Crystal, Symmetry, Case, Theory, Valence band maximum below the vacuum level [eV]
zinc beryllium selenide (ZnBeSe2), "P-4m2, #115", "(001) surface plane, terminated by half a plane of Be, with Se beneath, from the bulk band edges", r2SCAN, 5.7
Ag3In(PO4)2, C2/m, "(112) surface, ending in O over O, O and O, from the bulk band edges", r2SCAN, 6.1
bismuth niobium oxide (Bi5Nb3O15), "Pnc2, #30", "(010) surface plane, O-terminated, with half a plane of O and O beneath, from the bulk band edges", HSE06, 7.5
MgIrF6, R-3, "(10-11) surface, ending in half a plane of Mg over F, from the bulk band edges", HSE06, 8.8
rubidium metavanadate, "Pbcm, #57", "(100) surface plane, Rb-terminated, with O beneath, from the bulk band edges", HSE06, 6.2
C18H10Cl8CuF4N2S2, P-1, "(001) surface, ending in Cl (out of CCl) over H, H (out of CH), CuC (out of CuC2), C (out of CH), N and C, from the bulk band edges", HSE06, 7.2
Ti2Ag2P2S11, "Pnma, #62", "(101) surface plane, terminated by 2 S, with AgS3 beneath, from the bulk band edges", HSE06, 6.2
Li2TiF6, P42/mnm, "(001) surface, ending in LiF2 over TiF2, from the bulk band edges", HSE06, 9.9